Computed values

Ag2LiGe (Fm-3m, #225), constrained to the LiAg2In lattice by PBE (remark: without LO-TO splitting) => highest-frequency Γ mode without LO–TO splitting 256 cm^-1